With HSE, we obtain for KAc2IrO6(O2) (P2/m) a calculated Eg of 0.50 eV.
With HSE, we obtain for monoclinic Li4CrSnO6 (C2, no. 5) a calculated Eg of 2.55 eV.
Calculations on TiRhAu (Cmcm) with r²SCAN yield a calculated Eg of 0.00 eV.
With r²SCAN, we obtain for tetragonal RuRh8 (I4/mmm, no. 139) a calculated Eg of 0.00 eV.
Calculations on Ba2MnTaO6 (I4/mmm) with GW (G0W0 from r2SCAN) yield a calculated Eg of 2.24 eV.
With r2SCAN+rVV10, we obtain for rhombohedral MgSeO3·6H2O (R3, no. 146) a calculated Eg of 5.53 eV.
Calculations on tetragonal Sr2YCu3O6 (P4/mmm, no. 123) with r2SCAN+U yield a calculated Eg of 1.26 eV.
Calculations on hexagonal Rb3Ir2H9 (P6_3/mmc, no. 194) with r²SCAN yield a calculated Eg of 2.57 eV.
Calculations on triclinic C13H12Br2N2Zn (P-1, no. 2) with HSE yield a calculated Eg of 2.50 eV.
Calculations on monoclinic AlNbO4 (P2/c, no. 13) with HSE yield a calculated Eg of 4.75 eV.
Calculations on orthorhombic Sc2CO (Pmmn, no. 59) with r²SCAN yield a calculated Eg of 0.00 eV.
With HSE, we obtain for triclinic Cu(AsF6)2 (P-1, no. 2) a calculated Eg of 4.86 eV.
With HSE, we obtain for orthorhombic PuSBr (Pmmn, no. 59) a calculated Eg of 2.66 eV.
Calculations on Cu3AsSe4 (I-42m) with HSE yield a calculated Eg of 0.00 eV. Measurements on it find a band gap of 0.88 eV (298 K).
Calculations on K2PmHoTe4 (P2/m) with HSE (remark: 4f levels left out) yield a calculated Eg of 1.86 eV.
Calculations on tetragonal Sc2MgGe2 (P4/mbm, no. 127) with HSE yield a calculated Eg of 0.00 eV.
With r²SCAN, we obtain for Cs4IrO5 (I4) a calculated Eg of 1.20 eV.
Calculations on antipolar orthorhombic ZrO2 with GW (G0W0 from r2SCAN) yield a calculated Eg of 5.72 eV. Experiment gives ZrO2 (phase not stated) a band gap of 5.8 eV.
Calculations on triclinic C32H28F6N8O4Zn (P-1, no. 2) with HSE yield a calculated Eg of 5.25 eV.
With HSE, we obtain for trigonal Li2PrCoH8 (P-3m1, no. 164) (remark: 4f levels left out) a calculated Eg of 2.15 eV.
With r²SCAN, we obtain for hexagonal EuYbSn (P6_3/mmc, no. 194) a calculated Eg of 0.00 eV.
Calculations on orthorhombic Tl2PbNiF6 (Pmmn, no. 59) with r2SCAN+U yield a calculated Eg of 3.83 eV.
Calculations on tetragonal LiPu4Tl5 (P4/mmm, no. 123) with r²SCAN yield a calculated Eg of 0.00 eV.
With GW (G0W0 from r2SCAN), we obtain for orthorhombic Sr2MgSb2 (Cmc2_1, no. 36) a calculated Eg of 1.78 eV.